Simulation summary

MoSe7F48 [R-3] by HSE06+D3 => net spin moment 0.0 μB/atom
Sc10Ge3Sb3 [P-62m] by r²SCAN => net spin moment 0.0 μB/atom
K2SiSeS2 [C2/m] by r2SCAN+rVV10 => net spin moment 0.0 μB/atom
MnCu4 [I4/m] by r²SCAN => net spin moment 0.8 μB/atom